DFT results

[r2SCAN+rVV10] KSnBr2F [P21/m]: E_exf per unit area = 15.8 meV Å⁻², E_exf = 52 meV/atom, IE (monolayer) = 6.14 eV
[r2SCAN+rVV10] Sc2PTe2 [R-3m]: E_exf per unit area = 21.8 meV Å⁻², E_exf = 55 meV/atom, monolayer density of states at the Fermi level = 0.44 per eV per atom, monolayer WF = 5.69 eV, monolayer thickness between outermost atomic centers = 6.89 Å
[r2SCAN+rVV10] NiPtS₄ [C2/m]: E_exf per unit area = 21.6 meV Å⁻², E_exf = 74 meV/atom, IE (monolayer) = 6.42 eV
[r2SCAN+rVV10] tantalum disulphide [P6₃/mmc]: E_exf per unit area = 14.0 meV Å⁻², E_exf = 45 meV/atom, exfoliation energy relative to a lower-energy bulk stacking = 22.3 meV Å⁻², monolayer density of states at the Fermi level = 0.57 per eV per atom, monolayer WF = 5.93 eV